DFT results

* zinc-blende InP (F-43m): DFT (PBE) ΔH_f -0.26 eV atom⁻¹ [measured: formation enthalpy -88.7 kJ/mol (298 K)]
* Al2Ge2O5 (P-3m1): rev-vdW-DF2 ΔH_f -1.96 eV atom⁻¹
* HgBeS2 (P4/mmm): DFT (PBEsol) ΔH_f -0.03 eV atom⁻¹
* Zr₅CN₄ (R3̄m): DFT (PBEsol) ΔH_f -1.97 eV atom⁻¹
* H₂TaNbO₆ (R3): MACE-MPA-0 (machine-learned potential) ΔH_f -2.09 eV atom⁻¹
* Al₂Ga₃InN₆ (P4̄m2): revPBE+D3 (remark: doubtful: it includes the strain energy of another functional's geometry) ΔH_f -0.60 eV atom⁻¹
* ZrAl3-type Pd₃Mn: DFT (PBE) ΔH_f -0.22 eV atom⁻¹
* NbBiK₂O₆ (Fm3̄m): DFT (PBEsol) ΔH_f -1.91 eV atom⁻¹
* LiAuS2 (Pnnm): DFT (PBEsol) ΔH_f -0.50 eV atom⁻¹
* ZnMgAsBr (R3m): DFT-LDA ΔH_f -0.54 eV atom⁻¹
* NbHf₃N₄ (Pm3̄m): LAK (remark: doubtful: it includes the strain energy of another functional's geometry) ΔH_f -1.58 eV atom⁻¹
* Ru₁₂GdC₆ (R3̄m): PBE+U ΔH_f 0.33 eV atom⁻¹
* SrNbO3 (Cmcm): DFT (PBE) (remark: doubtful: it includes the strain energy of another functional's geometry) ΔH_f -2.66 eV atom⁻¹
* InGaP2 (Cm): DFT-LDA ΔH_f -0.29 eV atom⁻¹
* Al₂CuB₆ (R3̄m): MACE-MPA-0 (machine-learned potential) ΔH_f 0.08 eV atom⁻¹
* Al₂PtCo (P3m1): MACE-MPA-0 (machine-learned potential) ΔH_f -0.29 eV atom⁻¹
* TiPbNAs (P3m1): DFT (PBE) ΔH_f -0.44 eV atom⁻¹
* Y₂La₂Si₃ (P6̄m2): DFT (PBEsol) ΔH_f -0.36 eV atom⁻¹
* WN (P63mc): optB88-vdW ΔH_f -0.29 eV atom⁻¹ [measured: WN (phase not stated): formation enthalpy -24 kJ/mol]
* AlInP₂ (Pmc2₁): PBE+D3 (remark: doubtful: it includes the strain energy of another functional's geometry) ΔH_f -0.76 eV atom⁻¹
* Ru₃Hf₂N₅ (I4/mmm): DFT (PBEsol) ΔH_f -0.49 eV atom⁻¹
* Ge4Si3C3 (R3m): rev-vdW-DF2 ΔH_f 0.89 eV atom⁻¹
* Au6CTe (P-6m2): PET-OMat-S (machine-learned potential) ΔH_f 0.75 eV atom⁻¹
* PbSn₄Ge₃ (P3m1): AM05 (remark: doubtful: it includes the strain energy of another functional's geometry) ΔH_f 0.12 eV atom⁻¹